compound & space group & theory & volume [Å³ per atom] \\
\hline
SrPdGa3 & Cmcm & r²SCAN & 20.1 \\